We ran LDA on r²SCAN+rVV10 geometries on a free-standing (001) film of 6 cation layers cut from monoclinic (P21/c) HfO2 (2×1 cell, bare, doped with 2 In for Hf and 1 O vacancy per 53 Å² cell, dopants in the second cation layer) (remark: the same calculation in r2SCAN+rVV10 missed its lab check) and found that its E_seg(In) vs. slab center, negative means segregation is favored is -0.146 eV per In.